Calculated properties

compound; system; theory; As–S bond length [Å]; As–Ga bond length [Å]
GaAs(100)-(2×2), ending in As-S pairs; "surface As atom (bonded to S and 2 Ga; level with the surface's top heavy atom; one of 4 alike)"; r2SCAN+rVV10; 2.36; 2.52